Simulation summary

Q: What does DFT (r2SCAN) give for an O atom (bonded to 3 In and 1 Ga; 3.10 Å from the defect) at an O vacancy holding one H (charge +1; as H on metal; the missing O was bonded to 1 In, 1 Ga and 1 Zn; nearest metals In at 2.0 Å, Zn at 2.0 Å, Ga at 3.4 Å, In at 3.6 Å and Zn at 4.1 Å) in low-density amorphous InGaZnO4 (4.75 g/cm³) (remark: not checked against measurements; a learned potential made the glass; without the cell's charged background, about 0.2 eV higher per unit of positive charge; with the core hole its sign may differ)?
A: The initial-state O 1s core-level binding energy shift relative to the O average in the defect-free film is -0.21 eV and the initial-state O 1s core-level binding energy shift relative to the same atom in the defect-free structure is 0.09 eV.